{"formula": "MgZrPd2", "sg": "Fm-3m", "xc": "HSE06", "bulk modulus [GPa]": 129}
{"formula": "Pd2Pt2Si", "sg": "Cmmm, orthorhombic", "xc": "PET-OMat-S (machine-learned potential)", "bulk modulus [GPa]": 182}
{"formula": "RbIrS2", "sg": "P-3m1, trigonal", "xc": "HISS", "bulk modulus [GPa]": 83}
{"formula": "Mn12Si5", "sg": "R32", "xc": "PET-OMat-S (machine-learned potential)", "bulk modulus [GPa]": 161}
{"formula": "MgCd2ZnTe4", "sg": "Pmm2", "xc": "PBEsol", "bulk modulus [GPa]": 42}
{"formula": "Ag2BrI", "sg": "P4/mmm, tetragonal", "xc": "PET-OMat-S (machine-learned potential)", "bulk modulus [GPa]": 35}
{"formula": "V2Ru", "sg": "P-3m1, trigonal", "xc": "HSE06", "bulk modulus [GPa]": 272}
{"formula": "Fe2CoNi9", "sg": "P4/mmm, tetragonal", "xc": "MACE-MPA-0 (machine-learned potential)", "bulk modulus [GPa]": 213}
{"formula": "NpSi3", "sg": "P4/mmm, tetragonal", "xc": "PBEsol", "bulk modulus [GPa]": 126}
{"formula": "zinc-blende CdS", "sg": "F-43m, cubic", "xc": "CHGNet 0.3.0 (machine-learned potential)", "bulk modulus [GPa]": 41, "lab value": "CdS (wurtzite, P63mc): bulk modulus 62.7 GPa"}
{"formula": "NaPbSb", "sg": "P6_3mc, hexagonal", "xc": "PET-OMAD-S (machine-learned potential)", "bulk modulus [GPa]": 24}
{"formula": "Ca5Bi2OSe", "sg": "P4/mmm", "xc": "r2SCAN", "bulk modulus [GPa]": 49}